Simulation summary

When Y at the Σ3 (111)[11̄0] symmetric tilt grain boundary of bcc Mo (one segregated atom for every 0.69 nm² of boundary) is calculated with DFT (r2SCAN) (remark: only its sign was checked against measurements), the Rice-Wang change in cleavage work per impurity atom (negative when embrittling), impurity at its minimum-energy site on either cleaved surface is -2.13 eV and the areal change in separation energy caused by the solute, for the most favorable site on either fracture surface is -0.50 J m⁻².